Task: estimate the rev-vdW-DF2//r2SCAN+rVV10 result for the etch step (*Si)2SiBr2 → the surface without it + SiBr2(g) (SiBr2 leaving; once the site has reacted with 1 Br2) on Si(100)-(2×1), with one Br on each dimer atom (1.18 nm² cell) (remark: r2SCAN+rVV10 missed its lab check on barriers; includes the strain of a crowded layer; one ligand starts as a bridge to another atom; other bonds change too).
Answer: activation barrier 0.96 eV, reverse barrier (from the adsorbed products) 0.92 eV and overall barrier (largest rise from any state to a later one, desorption included) 0.96 eV

Q: What does r2SCAN with semicore states give for an In atom (bonded to 6 O at 2.11 to 2.25 Å) in amorphous In-Ga-Zn oxide (In:Ga:Zn = 3:1:1) (defect-free, quenched sample 8) (remark: such values missed their lab check, which had only other elements; a learned potential made the glass)?
A: The quadrupole coupling C_Q of ¹¹⁵In is -131 MHz.

Q: What does HSE06 on r2SCAN geometries give for a Ga atom (with a share of the trapped electrons; neighbours O at 1.80, 1.85 and 1.86 Å; nearest metal In at 2.63 Å; 3.66 Å from the defect) at interstitial H (charge -1; as a hydroxyl; nearest metals In at 2.6 Å, In at 2.6 Å, In at 2.6 Å, Ga at 2.8 Å and In at 2.9 Å) in amorphous In-Ga oxide (In:Ga = 2:1) (remark: such values missed their lab check; a learned potential made the glass; it may ionize in a larger cell; metals trap two of the electrons, and in HSE06 such forms are almost never as stable as charge +1)?
A: The quadrupole coupling C_Q of ⁷¹Ga is 33.8 MHz and the field-gradient asymmetry η is 0.31.

Q: What does DD-r2SCAN give for a vacancy–Si defect pair (V(In)–Si(Ga)) in InGaZnO4 (space group P2/m, No. 10) (cations ordered, In site with 6 O at a mean 2.19 Å, net moment 1 μB at charge +1 and 2 μB at charge 0, taken in its metastable configuration at charge +1 and at charge 0) (remark: the same atoms are lower as another defect; may be a broken-symmetry spin state; one charge is never the lowest (negative U); from an extrapolated curve; such barriers missed their lab check, and real ones can be far lower)?
A: The classical capture barrier from the configuration-coordinate curves (electron capture at charge +1) is 1.27 eV, the Marcus capture barrier (electron capture at charge +1) is 1.99 eV, the classical capture barrier from the configuration-coordinate curves (hole capture at charge 0) is 0.02 eV and the Marcus capture barrier (hole capture at charge 0) is 0.04 eV.